Simulation summary

According to HSEsol+SOC, SrPt3Si2 (P6/mmm) has a theoretical band gap of 0.0 eV. According to GGA-PBEsol, SrZrO2Se (P4mm) has an electron effective mass of 0.45 m_e. At the r2SCAN+SOC level, La3SbBiAs (C2/c) shows a density of states within about 0.4 eV of the Fermi level of 0.163 states/eV per atom. At the PET-MAD-S 1.6+D3(BJ) (machine-learned potential) level, ordered AlTe0.5S0.5 (C2/m) shows a bulk modulus of 30 GPa. At the GGA-PBEsol level, TiSiO4 (I-4m2) (remark: doubtful) shows an electron effective mass of 3.62 m_e. According to DFT-LDA, CsLiSe (P4/nmm) has a volume of 27 Å³/atom. At the GGA-PBEsol level, CsLiZrBr4Cl2 (C2) (remark: doubtful) shows a hole mass (harmonic mean over directions) of 5.222 m_e. At the r2SCAN meta-GGA level, Al2CO (P-4m2) (+2% biaxial strain in the (001) plane, other dimensions held) shows a theoretical band gap of 1.6 eV.